{"compound": "adsorbate-free Ru(0001) against model SiOCH (methylated a-SiO₂, 2.8 Si-bound CH₃ and 1.4 OH per square nanometre)", "system": "initial uptake of (benzene)(1,3-cyclohexadiene)ruthenium after the inhibitor acetylacetone (enol) (100 Pa; a layer with a one-molecule gap in each cell wherever it stays), partial pressure of the precursor: 10 Pa", "method": "transition-state theory on rev-vdW-DF2//r2SCAN+rVV10 (no better than guessing on published processes)", "remark": "this method missed its lab check on sticking probabilities; first steps on ideal surfaces, not a film's selectivity; one patch of a glass that a learned potential made; the limits are for a further step that takes 1 s or no time; the slab may have a lower form; this approach missed its lab check on selectivity; uptake on Ru(0001) is rough; uptake on SiOCH may be too low", "lower bound on log10 of the ratio of uptake rates, Ru(0001) to SiOCH, at 150 °C": 6.7, "lower bound on log10 of the ratio of uptake rates, Ru(0001) to SiOCH, at 250 °C": 3.8, "lower bound on log10 of the ratio of uptake rates, Ru(0001) to SiOCH, at 350 °C": 3.4, "orders of magnitude by which uptake on Ru(0001) is faster than on SiOCH at 150 °C, upper limit": 14.4, "orders of magnitude by which uptake on Ru(0001) is faster than on SiOCH at 250 °C, upper limit": 15.4, "orders of magnitude by which uptake on Ru(0001) is faster than on SiOCH at 350 °C, upper limit": 16.1}